Q: What does DFT (PBE) give for Cd1 S2 Se2 Zn3 (space group No. 156) (at 8 GPa) (remark: without LO-TO splitting)?
A: The highest-frequency Γ mode without LO–TO splitting is 347 cm⁻¹.

Task: estimate the EAM (force field) result for Co3 Cu1 (space group No. 187).
Answer: bulk elastic modulus 164 GPa